Al3AsIn2Sb4 (Imm2) by DFT-PBE => calculated band-gap energy 0.32 eV